Computed values

formula & case & functional & remark & result \\
\hline
amorphous SiO2 with 4.1 OH per nm² & band of the antisymmetric C-H stretch of CH3 bonded to N (mixed with the antisymmetric C-H stretch of CH3 bonded to Si; the higher in wavenumber of 2 such; 2 modes per cell) at the reacting site after the step O-H* + SiMe3(NMe2) → O-SiMe2(NMe2)* + CH4, 1.5 nm² cell & rev-vdW-DF2 & such values missed their lab check in r2SCAN+rVV10; one small patch, and a learned potential made the glass; the product may have lower forms & harmonic wavenumber (intensity-weighted mean) 3033 cm-1 \\
H-covered Si(001)-2×1 & band of the twist of SiH2 bonded to two Si (one mode per cell) at the reacting site before the step H* + H* → H2(g) (with one atom from each of two neighbouring top atoms that aren't dimerised (SiH-H and GeH-H); each site atom also has an outer H), 2.4 nm² cell & r²SCAN+rVV10 & - & harmonic wavenumber 605 cm-1; harmonic wavenumber with D in place of H 428 cm-1 \\
β-Si$_{3}$N$_{4}$(0001) with 6.0 NH$_{2}$/nm² and 6.0 NH/nm² & band of the bend of NH bonded to two Si (the 4th highest in wavenumber of 4 such; one mode per cell) at the reacting site after the step N-HfCl3* + NH3 → N-HfCl2(NH2)* + HCl (earlier: HfCl4 binds at N-H and loses Cl as HCl), in-plane cell area of 1.5 nm² & r²SCAN+rVV10 & such values missed their lab check in r2SCAN+rVV10; the product may have lower forms; less sure, as it couples to atoms that were held & harmonic wavenumber 709 cm-1; harmonic wavenumber with D in place of H 507 cm-1 \\
hydroxylated m-HfO$_{2}$(-111) surface (OH coverage: 2.3 nm⁻² terminal, 2.3 nm⁻² bridging) & band of the O-H stretch of hydrogen-bonded OH bonded to two Hf (2 modes per cell) at the reacting site before the step O-H* + SiMe3(NMe2) → O-SiMe3* + HNMe2, in-plane cell area of 1.3 nm² & rev-vdW-DF2 & such values missed their lab check in r2SCAN+rVV10 & harmonic wavenumber (intensity-weighted mean) 2947 cm-1 \\